DFT results

Task: estimate the rev-vdW-DF2 result for As2S2Se [R-3m] (+1.5% biaxial strain in the (0001) plane, other dimensions held).
Answer: theoretical smallest direct gap 0.655 eV

Q: What does HSE12s give for CuCoSnSe4 [Imma]?
A: The theoretical smallest direct gap is 0.625 eV.

Task: estimate the HSE06+D3 result for AlGa3Te3Se [Cm] ((001) biaxial strain, ε = -1%).
Answer: theoretical smallest direct gap 1.715 eV, energy relative to the unstrained cell 1.892 meV/atom and mean in-plane stress, positive in tension -1.005 GPa

Q: What does HSE06+D3 give for C2Cl16Si6 [P-1] (at 1.5 GPa)?
A: The theoretical smallest direct gap is 5.923 eV.

Task: estimate the hybrid DFT (HSE06) result for calcium thiogallate [I4/m].
Answer: theoretical smallest direct gap 4.086 eV
Experiment gives CaGa2S4 (orthorhombic, Fddd) a band gap of 4.2 eV.

Task: estimate the hybrid DFT (HSE06) result for Rb2SbSeCl5 [I4mm] (applied [110]–[001] shear of +3.38%).
Answer: theoretical smallest direct gap 1.176 eV, energy relative to the unstrained cell 0.716 meV/atom and shear stress 0.207 GPa

Q: What does HSE06+D3 give for C18H10F6 [P-1] (at 2 GPa)?
A: The theoretical smallest direct gap is 1.925 eV.

Task: estimate the DFT (r2SCAN) result for rock salt radium oxide.
Answer: theoretical smallest direct gap 2.251 eV

Q: What does HSE06+D3 give for C3H12GaN [R3m] (under 4 GPa)?
A: The theoretical smallest direct gap is 6.953 eV and the hole mass (harmonic mean over directions) is 1.391 m_e.

Task: estimate the MS1 result for C6H2F4O2 [P2_1/c] ((010) biaxial strain, ε = +1%).
Answer: theoretical smallest direct gap 3.505 eV

Q: What does r2SCAN+D3(BJ) give for diphosphorus triselenide [P-3m1]?
A: The theoretical smallest direct gap is 0.506 eV.

Task: estimate the TASK result for LaVS4 [I41/a].
Answer: theoretical smallest direct gap 1.217 eV